W (110), bare, tetrakis(dimethylamido)hafnium adsorbed on a full inhibitor layer of phenylphosphonic acid (bound by PhPO3H2 → PC6H6O3* + ½ H2; 2.0 per nm²), less one molecule per cell,, 1.48 nm² cell by r2SCAN+rVV10 -> d_min(Hf_molecule–W_surface) 3.29 Å, d_min(N_molecule–W_surface) 2.25 Å, z(Hf, precursor) − z(top heavy atom, undisturbed layer) -1.2 Å, Bader charge of the adsorbate -0.13 e